First-principles data

isolated system of one neutral palladium atom and one neutral platinum atom, energies in the center-of-mass system, classical scattering by the repulsive branch of the lowest state identified / scalar-relativistic ωB97M-V (remark: not checked against measurements) / transport cross section at 100 eV 5.26 Å² / transport cross section at 300 eV 3.47 Å² / transport cross section at 1000 eV 2.05 Å² / transport cross section at 3000 eV 1.17 Å²
isolated system of one neutral titanium atom and one neutral rhodium atom, energies in the center-of-mass system, classical scattering by the repulsive branch of the lowest state identified / scalar-relativistic PBE0 (remark: not checked against measurements) / transport cross section at 100 eV 3.62 Å² / transport cross section at 300 eV 2.36 Å² / transport cross section at 1000 eV 1.35 Å² / transport cross section at 3000 eV 0.692 Å²
an isolated pair of neutral Ne and I atoms, lowest electronic state found, classical scattering by the repulsive part of the potential, by centre-of-mass energy / scalar-relativistic ωB97M-V (remark: not checked against measurements) / transport cross section at 100 eV 3.50 Å² / transport cross section at 300 eV 2.13 Å² / transport cross section at 1000 eV 1.05 Å² / transport cross section at 3000 eV 0.489 Å²
an isolated pair of neutral V and Fe atoms, lowest electronic state found, classical scattering by the repulsive part of the potential, by centre-of-mass energy / scalar-relativistic LDA (remark: not checked against measurements) / transport cross section at 100 eV 2.74 Å² / transport cross section at 300 eV 1.75 Å² / transport cross section at 1000 eV 0.987 Å² / transport cross section at 3000 eV 0.508 Å²
isolated system of one neutral helium atom and one neutral ruthenium atom, energies in the center-of-mass system, classical scattering by the repulsive branch of the lowest state identified / scalar-relativistic Hartree-Fock (remark: not checked against measurements) / transport cross section at 100 eV 1.55 Å² / transport cross section at 300 eV 0.799 Å² / transport cross section at 1000 eV 0.332 Å² / transport cross section at 3000 eV 0.117 Å²
an isolated pair of neutral Ne and Ru atoms, lowest electronic state found, classical scattering by the repulsive part of the potential, by centre-of-mass energy / scalar-relativistic PBE0 (remark: not checked against measurements) / transport cross section at 100 eV 3.11 Å² / transport cross section at 300 eV 1.80 Å² / transport cross section at 1000 eV 0.914 Å² / transport cross section at 3000 eV 0.429 Å²
isolated system of one neutral aluminum atom and one neutral gallium atom, energies in the center-of-mass system, classical scattering by the repulsive branch of the lowest state identified / scalar-relativistic PBE0 (remark: not checked against measurements) / transport cross section at 100 eV 3.03 Å² / transport cross section at 300 eV 1.78 Å² / transport cross section at 1000 eV 0.882 Å² / transport cross section at 3000 eV 0.406 Å²
isolated system of one neutral rhenium atom and one neutral lead atom, energies in the center-of-mass system, classical scattering by the repulsive branch of the lowest state identified / scalar-relativistic PBE0 (remark: not checked against measurements) / transport cross section at 100 eV 6.04 Å² / transport cross section at 300 eV 3.95 Å² / transport cross section at 1000 eV 2.32 Å² / transport cross section at 3000 eV 1.35 Å²
isolated system of one neutral neon atom and one neutral phosphorus atom, energies in the center-of-mass system, classical scattering by the repulsive branch of the lowest state identified / scalar-relativistic r²SCAN (remark: not checked against measurements) / transport cross section at 100 eV 2.21 Å² / transport cross section at 300 eV 1.29 Å² / transport cross section at 1000 eV 0.547 Å² / transport cross section at 3000 eV 0.217 Å²
isolated system of one neutral oxygen atom and one neutral tungsten atom, energies in the center-of-mass system, classical scattering by the repulsive branch of the lowest state identified / scalar-relativistic CCSD(T) (remark: not checked against measurements) / transport cross section at 100 eV 2.71 Å² / transport cross section at 300 eV 1.72 Å² / transport cross section at 1000 eV 0.913 Å² / transport cross section at 3000 eV 0.445 Å²
isolated system of one neutral hafnium atom and one neutral lead atom, energies in the center-of-mass system, classical scattering by the repulsive branch of the lowest state identified / scalar-relativistic Hartree-Fock (remark: not checked against measurements) / transport cross section at 100 eV 6.06 Å² / transport cross section at 300 eV 3.88 Å² / transport cross section at 1000 eV 2.27 Å² / transport cross section at 3000 eV 1.32 Å²
isolated system of one neutral sodium atom and one neutral molybdenum atom, energies in the center-of-mass system, classical scattering by the repulsive branch of the lowest state identified / scalar-relativistic Hartree-Fock (remark: not checked against measurements) / transport cross section at 100 eV 3.56 Å² / transport cross section at 300 eV 1.94 Å² / transport cross section at 1000 eV 0.956 Å² / transport cross section at 3000 eV 0.448 Å²
isolated system of one neutral gallium atom and one neutral rhodium atom, energies in the center-of-mass system, classical scattering by the repulsive branch of the lowest state identified / scalar-relativistic LDA (remark: not checked against measurements) / transport cross section at 100 eV 4.19 Å² / transport cross section at 300 eV 2.68 Å² / transport cross section at 1000 eV 1.46 Å² / transport cross section at 3000 eV 0.796 Å²
isolated system of one neutral boron atom and one neutral niobium atom, energies in the center-of-mass system, classical scattering by the repulsive branch of the lowest state identified / scalar-relativistic CCSD(T) (remark: not checked against measurements) / transport cross section at 100 eV 2.36 Å² / transport cross section at 300 eV 1.34 Å² / transport cross section at 1000 eV 0.605 Å² / transport cross section at 3000 eV 0.256 Å²
isolated system of one neutral copper atom and one neutral osmium atom, energies in the center-of-mass system, classical scattering by the repulsive branch of the lowest state identified / scalar-relativistic PBE0 (remark: not checked against measurements) / transport cross section at 100 eV 4.22 Å² / transport cross section at 300 eV 2.75 Å² / transport cross section at 1000 eV 1.60 Å² / transport cross section at 3000 eV 0.908 Å²
an isolated pair of neutral Si and Cr atoms, lowest electronic state found, classical scattering by the repulsive part of the potential, by centre-of-mass energy / scalar-relativistic MP2 (remark: not checked against measurements; less sure, as one determinant describes the pair poorly) / transport cross section at 300 eV 1.80 Å² / transport cross section at 1000 eV 0.824 Å² / transport cross section at 3000 eV 0.371 Å²
isolated system of one neutral argon atom and one neutral yttrium atom, energies in the center-of-mass system, classical scattering by the repulsive branch of the lowest state identified / scalar-relativistic ωB97M-V (remark: not checked against measurements) / transport cross section at 100 eV 4.41 Å² / transport cross section at 300 eV 2.54 Å² / transport cross section at 1000 eV 1.23 Å² / transport cross section at 3000 eV 0.585 Å²
isolated system of one neutral titanium atom and one neutral gallium atom, energies in the center-of-mass system, classical scattering by the repulsive branch of the lowest state identified / scalar-relativistic CCSD(T) (remark: not checked against measurements) / transport cross section at 100 eV 3.64 Å² / transport cross section at 300 eV 2.14 Å² / transport cross section at 1000 eV 1.08 Å² / transport cross section at 3000 eV 0.555 Å²
isolated system of one neutral chromium atom and one neutral krypton atom, energies in the center-of-mass system, classical scattering by the repulsive branch of the lowest state identified / scalar-relativistic LDA (remark: not checked against measurements) / transport cross section at 100 eV 3.98 Å² / transport cross section at 300 eV 2.42 Å² / transport cross section at 1000 eV 1.27 Å² / transport cross section at 3000 eV 0.624 Å²
an isolated pair of neutral B and Sb atoms, lowest electronic state found, classical scattering by the repulsive part of the potential, by centre-of-mass energy / scalar-relativistic CCSD(T) (remark: not checked against measurements) / transport cross section at 100 eV 2.67 Å² / transport cross section at 300 eV 1.49 Å² / transport cross section at 1000 eV 0.695 Å² / transport cross section at 3000 eV 0.294 Å²
isolated system of one neutral beryllium atom and one neutral tungsten atom, energies in the center-of-mass system, classical scattering by the repulsive branch of the lowest state identified / scalar-relativistic PBE0 (remark: not checked against measurements) / transport cross section at 100 eV 2.35 Å² / transport cross section at 300 eV 1.33 Å² / transport cross section at 1000 eV 0.621 Å² / transport cross section at 3000 eV 0.274 Å²
isolated system of one neutral krypton atom and one neutral cesium atom, energies in the center-of-mass system, classical scattering by the repulsive branch of the lowest state identified / scalar-relativistic CCSD(T) (remark: not checked against measurements) / transport cross section at 100 eV 6.18 Å² / transport cross section at 300 eV 3.60 Å² / transport cross section at 1000 eV 1.88 Å² / transport cross section at 3000 eV 0.982 Å²
isolated system of one neutral krypton atom and one neutral thallium atom, energies in the center-of-mass system, classical scattering by the repulsive branch of the lowest state identified / scalar-relativistic PBE0 (remark: not checked against measurements) / transport cross section at 100 eV 5.48 Å² / transport cross section at 300 eV 3.46 Å² / transport cross section at 1000 eV 1.97 Å² / transport cross section at 3000 eV 1.07 Å²
isolated system of one neutral calcium atom and one neutral platinum atom, energies in the center-of-mass system, classical scattering by the repulsive branch of the lowest state identified / scalar-relativistic CCSD(T) (remark: not checked against measurements) / transport cross section at 100 eV 4.22 Å²
an isolated pair of neutral Si and Tc atoms, lowest electronic state found, classical scattering by the repulsive part of the potential, by centre-of-mass energy / scalar-relativistic ωB97M-V (remark: not checked against measurements) / transport cross section at 100 eV 3.67 Å² / transport cross section at 300 eV 2.24 Å² / transport cross section at 1000 eV 1.11 Å² / transport cross section at 3000 eV 0.532 Å²
isolated system of one neutral zinc atom and one neutral lutetium atom, energies in the center-of-mass system, classical scattering by the repulsive branch of the lowest state identified / scalar-relativistic MP2 (remark: not checked against measurements; less sure, as one determinant describes the pair poorly) / transport cross section at 100 eV 4.28 Å²
an isolated pair of neutral Ag and Ba atoms, lowest electronic state found, classical scattering by the repulsive part of the potential, by centre-of-mass energy / scalar-relativistic PBE0 (remark: not checked against measurements) / transport cross section at 100 eV 5.41 Å² / transport cross section at 300 eV 3.55 Å² / transport cross section at 1000 eV 2.05 Å² / transport cross section at 3000 eV 1.11 Å²
isolated system of one neutral zirconium atom and one neutral mercury atom, energies in the center-of-mass system, classical scattering by the repulsive branch of the lowest state identified / scalar-relativistic CCSD(T) (remark: not checked against measurements) / transport cross section at 100 eV 5.45 Å²
isolated system of one neutral neon atom and one neutral hafnium atom, energies in the center-of-mass system, classical scattering by the repulsive branch of the lowest state identified / scalar-relativistic LDA (remark: not checked against measurements) / transport cross section at 100 eV 3.21 Å² / transport cross section at 300 eV 1.92 Å² / transport cross section at 1000 eV 1.01 Å² / transport cross section at 3000 eV 0.503 Å²
isolated system of one neutral germanium atom and one neutral iodine atom, energies in the center-of-mass system, classical scattering by the repulsive branch of the lowest state identified / scalar-relativistic MP2 (remark: not checked against measurements) / transport cross section at 100 eV 4.85 Å² / transport cross section at 300 eV 3.03 Å²
isolated system of one neutral iron atom and one neutral tantalum atom, energies in the center-of-mass system, classical scattering by the repulsive branch of the lowest state identified / scalar-relativistic LDA (remark: not checked against measurements) / transport cross section at 100 eV 3.73 Å² / transport cross section at 300 eV 2.53 Å² / transport cross section at 1000 eV 1.51 Å² / transport cross section at 3000 eV 0.844 Å²
an isolated pair of neutral Ru and Sb atoms, lowest electronic state found, classical scattering by the repulsive part of the potential, by centre-of-mass energy / scalar-relativistic MP2 (remark: not checked against measurements) / transport cross section at 100 eV 5.31 Å²